According to DFT (LDA), CsCl-type MgPd in Pm-3m has a N(E) within ~0.2 eV of EF of 0.424 states/eV per atom, a Drude plasma energy ħω_p averaged over directions of 7.607 eV and a product of resistivity and electron mean free path, averaged over directions of 8.068 10⁻¹⁶ Ω m².
According to DFT-r2SCAN, GaLi3 in Fm-3m, #225 has a N(E) within ~0.2 eV of EF of 0.376 states/eV per atom and a mean magnitude of the group velocity on the Fermi surface of 8.550 10⁵ m/s.
At the DFT (LDA) level, CdSnSe2Te in R3m shows a N(E) within ~0.2 eV of EF of 0.461 states/eV per atom.
At the TPSS level, Sn8AgPd in C222, #21 shows a N(E) within ~0.2 eV of EF of 0.446 states/eV per atom.
At the WC level, TaReS2Se2 in P-6m2 shows a N(E) within ~0.2 eV of EF of 0.749 states/eV per atom.
According to PW91, NbTiO4 in P-4m2, #115 (pressurized to 1.5 GPa) has a N(E) within ~0.2 eV of EF of 0.693 states/eV per atom, a near-EF spin polarization of 86.56 % and a maximum local spin moment of 0.466 μB.
According to TPSS, TiTaC2 in R3m has a N(E) within ~0.2 eV of EF of 0.348 states/eV per atom and a mean magnitude of the group velocity on the Fermi surface of 5.016 10⁵ m/s.
At the WC level, C54-titanium disilicide ((001) biaxial strain, ε = +2.25%) shows a N(E) within ~0.2 eV of EF of 0.364 states/eV per atom, an energy relative to the unstrained structure of 13.91 meV atom⁻¹ and a ⟨σ∥⟩ (tension positive) of 6.672 GPa.
At the revTPSS level, BiTiO3 in Pm-3m (at 6 GPa) shows a N(E) within ~0.2 eV of EF of 0.439 states/eV per atom.
At the DFT-PBE level, β-titanium trichloride (remark: doubtful) shows a N(E) within ~0.2 eV of EF of 0.569 states/eV per atom and a near-EF spin polarization of 67.49 %.
At the PBE+D3(BJ) level, IrNiCl6 in C2, #5 (-1.5% [100] uniaxial strain) shows a N(E) within ~0.2 eV of EF of 0.637 states/eV per atom, a near-EF spin polarization of 83.01 %, a maximum local spin moment of 1.145 μB, an energy relative to the unstrained structure of 1.142 meV atom⁻¹ and a longitudinal stress in uniaxial tension (+) or compression (−) of -0.960 GPa.
At the PW91 level, Ag3Cu3Sn2 in Pmm2 (+1.5% biaxial strain in the (001) plane, other dimensions held) shows a N(E) within ~0.2 eV of EF of 0.264 states/eV per atom.